Compound & Space group & Case & Method & Remark & Result \\
\hline
Al$_6$Ga$_2$Co(10-10) surface & P-62m & 5.9 Å film & DFT (r2SCAN) & - & DOS within ~0.2 eV of E$_F$ 0.455 states/eV per atom \\
W$_3$HfN$_2$ & P4mm & - & DFT (r2SCAN) & - & DOS within ~0.4 eV of E$_F$ 0.294 states/eV per atom \\
elemental silicon & C2/m & $\mathrm{V_{Si}}^{×}$ (site 2 of 3), 54-atom cell, from the pure elements & AM05 & doubtful: it includes the strain energy of another functional's geometry & ΔE$_f$ 3.56 eV \\
Ag$_3$Cu$_2$Rh$_4$ & Immm & - & DFT (r2SCAN) & - & DOS within ~0.4 eV of E$_F$ 1.143 states/eV per atom; energy of mixing ΔE$_{mix}$ (reference states: Rh$_4$Cu$_5$ and Rh$_4$Ag$_5$, both in space group I4/mmm) 40.22 meV/atom \\
SnAuNiSb(11-20) surface & P3m1 & 6.2 Å film & DFT-LDA & - & DOS within ~0.2 eV of E$_F$ 0.711 states/eV per atom \\
Ni$_2$IrGe & P4/mmm & $\mathrm{H_{i}}^{×}$, 32-atom cell & BEEF-vdW & - & DOS within ~0.4 eV of E$_F$ 0.809 states/eV per atom \\
B$_6$P$_5$Sb & Cm & - & hybrid DFT (HSE06) & - & calculated max. energy gap near E$_F$ 1.165 eV; calculated gap between the highest occupied and lowest unoccupied levels 1.165 eV \\
Sn$_4$RhLa$_2$(010) surface & Amm2 & 9.2 Å film & hybrid DFT (HSE06) & - & work function φ 3.48 eV \\
TiGeO$_4$ & I4$_1$/a & - & HSE06+BSE & - & E$_b$ (lowest direct exciton) 0.460 eV; optical gap (lowest bright exciton) 3.932 eV; refractive index at λ = 589 nm from the Bethe–Salpeter equation 2.528 \\
Al$_2$PdLa$_2$ & C2/m & $\mathrm{Ga_{Al}}$ (4-fold site), 1 in 12 & DFT (r2SCAN) & doubtful: two programs disagree under PBEsol & lattice parameter c 10.38 angstrom \\
SrZnBiSb & I4/mmm & (100) surface, 6.7 Å film & DFT (PBEsol) & - & calculated VBM–CBM gap 0.00 eV \\
zirconium(II) iodide & - & $\mathrm{V_{I}}^{×}$ (site 1 of 2) in a sheet, 36-atom cell & DFT-LDA & doubtful & calculated max. energy gap near E$_F$ 0.227 eV \\
Zn$_3$HgSe$_2$Te$_2$ & R3m & $\mathrm{As_{Se}}$ (next to 1 Hg and 3 Zn), 12.5% As & DFT (PBEsol) & doubtful: the moment doesn't fit the electron count, so bands are partly filled on this k-mesh & net spin magnetic moment per cell 0.549 Bohr magnetons; largest local spin magnetic moment μ$_{spin}$ 0.072 Bohr magnetons \\
Zn$_2$CdSe$_3$ & P31m & - & HSE12s+SOC & - & calculated direct gap E$_g$,dir 1.951 eV \\
Zn$_2$TlCsSb$_2$ & P-3m1 & - & hybrid DFT (HSE06) & - & calculated max. energy gap near E$_F$ 0.825 eV; calculated gap between the highest occupied and lowest unoccupied levels 0.825 eV \\
PtZr$_2$Ge & P2$_1$/m & - & vdW-DF3-opt1 & - & calculated VBM–CBM gap 0.00 eV \\
hexagonal perovskite barium nickel trioxide & - & $\mathrm{Fe_{Ni}}$, 1 in 6 & hybrid DFT (HSE06) & doubtful: it includes the strain energy of another functional's geometry & substitution energy -1.01 eV \\
Ba$_2$GeTe$_5$ & Cm & $\mathrm{Te_{i}}^{×}$, 32-atom cell, from the pure elements & DFT (PBEsol) & - & ΔE$_f$ 0.33 eV \\
LiO2 & P21/c & neutral O vacancy (4-fold site), 24-atom cell & r2SCAN-L & doubtful: the moment doesn't fit the electron count, so bands are partly filled on this k-mesh & net spin magnetic moment per cell 1.245 Bohr magnetons; largest local spin magnetic moment μ$_{spin}$ 0.429 Bohr magnetons \\
fct PtCo & - & $\mathrm{Be_{Pt}}$, 1 in 16 & HISS & doubtful: it relaxed to a cell whose proportions differ from the given one's by over 8% & DOS within ~0.4 eV of E$_F$ 0.257 states/eV per atom; spin polarization near the Fermi level -31.54 %; net spin magnetic moment per cell 41.53 Bohr magnetons; largest local spin magnetic moment μ$_{spin}$ 2.524 Bohr magnetons \\
ZrHf$_3$Se$_7$Te & P3m1 & $\mathrm{V_{Hf}}^{×}$ (site 2 of 3), 36-atom cell & rev-vdW-DF2 & - & DOS within ~0.4 eV of E$_F$ 0.362 states/eV per atom \\
NiPdCo(001) surface & C2/m & 10.1 Å film & DFT (PBEsol) & - & work function φ 4.67 eV \\
AcCuTeO6 & P312 & (11-20) surface, 10.4 Å film & hybrid DFT (HSE06) & - & E$_{vac}$ − E$_{CBM}$ 5.70 eV \\
Ge2ZrTiO6 & R3m & Al substituting for Ge (site 2 of 2), 1 in 6 & WC & - & net spin magnetic moment per cell 1 Bohr magnetons; largest local spin magnetic moment μ$_{spin}$ 0.608 Bohr magnetons \\
ordered In$_{0.25}$Al$_{0.75}$As & P3m1 & $\mathrm{Al_{In}}^{×}$, 32-atom cell & DD-r2SCANH & - & calculated max. energy gap near E$_F$ 2.142 eV; calculated gap between the highest occupied and lowest unoccupied levels 2.142 eV \\
ordered Na$_{0.5}$Li$_{0.5}$O & P6$_3$/mmc & - & DFT (PBEsol) & without LO-TO splitting & highest optical phonon frequency at Γ 876 1/cm \\
Y4AuGaO & P21/m & neutral Au-on-Ga antisite, 28-atom cell & DFT (r2SCAN) & - & DOS within ~0.4 eV of E$_F$ 0.492 states/eV per atom \\
HfCu$_2$Ba$_2$S$_5$ & C2/m & $\mathrm{V_{S}}^{×}$ (next to 1 Cu), 30-atom cell, from the pure elements & DFT (r2SCAN) & - & ΔE$_f$ 3.91 eV \\
BiSc$_4$Te$_2$S & Pmmm & - & vdW-DF-cx & doubtful: it includes the strain energy of another functional's geometry & energy of mixing ΔE$_{mix}$ (reference states: Sc$_4$BiS$_3$ and Sc$_4$BiTe$_3$, both in space group Pmmm) 27.28 meV/atom \\
Bi$_2$Fe & I4/mcm & $\mathrm{Cd_{Bi}}$, 1 in 16 & DFT (PBEsol) & - & DOS within ~0.4 eV of E$_F$ 0.894 states/eV per atom; spin polarization near the Fermi level -53.26 %; largest local spin magnetic moment μ$_{spin}$ 2.465 Bohr magnetons \\
NiRb$_2$Cl$_5$(100) surface & I4mm & 17.6 Å film & r2SCAN+rVV10 & - & surface energy γ 0.23 J/m2 \\
La$_2$Te$_5$ & P2$_1$/m & $\mathrm{Cl_{Te}}$ (site 5 of 5), 1 in 20 & r2SCAN+D3(BJ) & - & substitution energy -0.41 eV \\